DFT results

[TASK] RuO4 (C2/c, monoclinic), at p = 1 GPa: average electron effective mass = 2.73 m_0
[PBEsol] Hg2CdMgTe4 (Pmm2, orthorhombic) (remark: doubtful: the gap is so narrow that the bands may be inverted): average electron effective mass = 0.03 m_0
[rev-vdW-DF2] BN (Fmm2, orthorhombic), [100], [010] shear strain component = +4.5%: average electron effective mass = 0.47 m_0
[HSE06+D3(BJ)] C18H14N2S4 (P21/c, monoclinic): average electron effective mass = 2.72 m_0